r2SCAN-L run on hafnium oxide (Hf3O5) (space group No. 15), keeping the Ti3O5 lattice (remark: doubtful: the average over energy may be far from the value at the Fermi level itself, and can even change the other way) finished: average DOS within approximately ±0.4 eV of the Fermi level = 0.263 states/eV per atom
DFT-PBEsol run on Fe2Co5Ni5 intermetallic (space group No. 12), biaxially strained by +0.5% in the (010) plane finished: average DOS within approximately ±0.4 eV of the Fermi level = 1.060 states/eV per atom, spin polarization ratio near the Fermi energy = -56.75 %, maximum local spin moment = 2.661 μ_B, E(ε) − E(0) = 0.448 meV per atom, ⟨σ_∥⟩ (tension positive) = 1.382 GPa
DFT (LDA) run on WSi2 (tungsten silicide) (space group No. 62), biaxially strained by +1.6% in the (001) plane finished: average DOS within approximately ±0.4 eV of the Fermi level = 0.103 states/eV per atom, E(ε) − E(0) = 9.785 meV per atom, ⟨σ_∥⟩ (tension positive) = 6.893 GPa
DFT-PBEsol run on C14 PuOs2, applied [1-100]–[11-20] shear of +1.5% finished: average DOS within approximately ±0.4 eV of the Fermi level = 2.174 states/eV per atom, spin polarization ratio near the Fermi energy = 57.24 %, maximum local spin moment = 4.513 μ_B, E(ε) − E(0) = 0.548 meV per atom, shearing stress = 0.647 GPa
DFT-r2SCAN run on titanium iron nitride (TiFeN) (space group No. 129), up-up-down-down antiferromagnetic order finished: average DOS within approximately ±0.4 eV of the Fermi level = 0.564 states/eV per atom, maximum local spin moment = 2.415 μ_B
MS-B86bl run on Sr2YScAg4Zn4 (space group No. 12) finished: average DOS within approximately ±0.4 eV of the Fermi level = 0.718 states/eV per atom
DFT-r2SCAN run on YScZr6Cu4 (space group Amm2) finished: average DOS within approximately ±0.4 eV of the Fermi level = 0.895 states/eV per atom, E − E(I4mm ordering) = 0.134 meV per atom
DFT-PBEsol run on palladium lead antimonide (Pd6PbSb) (space group No. 12), P4/mmm-ordered finished: average DOS within approximately ±0.4 eV of the Fermi level = 0.436 states/eV per atom
DFT-PBEsol run on In5AlN3P3 (space group No. 156) finished: average DOS within approximately ±0.4 eV of the Fermi level = 0.068 states/eV per atom
BEEF-vdW run on Mn2Ga3 intermetallic (space group No. 164), ferromagnetically ordered finished: average DOS within approximately ±0.4 eV of the Fermi level = 0.728 states/eV per atom, spin polarization ratio near the Fermi energy = 10.51 %, maximum local spin moment = 1.855 μ_B
r2SCAN+D3(BJ) run on TaWS2Te2 (space group No. 156), biaxially strained by -1.2% in the (0001) plane (remark: doubtful: the average over energy may be far from the value at the Fermi level itself, and can even change the other way) finished: average DOS within approximately ±0.4 eV of the Fermi level = 0.486 states/eV per atom
DFT-HSE06 run on Pd3Fe7 intermetallic (space group No. 12), NSP calculation finished: average DOS within approximately ±0.4 eV of the Fermi level = 0.746 states/eV per atom
DFT-PBEsol run on V15Fe (space group Cmmm), at 16 GPa finished: average DOS within approximately ±0.4 eV of the Fermi level = 1.313 states/eV per atom
DFT-PBEsol run on barium strontium ruthenium oxide (Ba2SrRu3O9) (space group No. 166), 1.5 GPa finished: average DOS within approximately ±0.4 eV of the Fermi level = 0.585 states/eV per atom
r2SCAN-L run on yttrium niobium oxide (Y5Nb2O12) (space group No. 12) finished: average DOS within approximately ±0.4 eV of the Fermi level = 0.085 states/eV per atom
TM run on orthorhombic MnAl6, uniaxial strain ∥ [001]: -2.25% finished: average DOS within approximately ±0.4 eV of the Fermi level = 0.350 states/eV per atom, E(ε) − E(0) = 4.232 meV per atom, σ_uniaxial (tensile > 0) = -4.028 GPa